Calculated properties

TASK run on a regular C-C bond near the interface of SiO2 on the polar faces of 4H-SiC (model 4), 1.1 Å into the 4H-SiC from interface 1, the Si face, (0001), of 4H-SiC against SiO2 (remark: one site in one model; one charge is only metastable; the same calculation in HSE06 missed its lab check) finished: ε(0/-1) − E_VBM, 4H-SiC = 3.89 eV, ε(0/-2) − E_VBM, 4H-SiC = 3.61 eV, ε(-1/-2) − E_VBM, 4H-SiC = 3.33 eV